Q: What does PBEsol+D3 give for SrCu2GeSe4 (No. 121) (remark: doubtful: the gap is so narrow that the bands may be crossed or inverted)?
A: The calculated minimum direct band gap is 0.146 eV.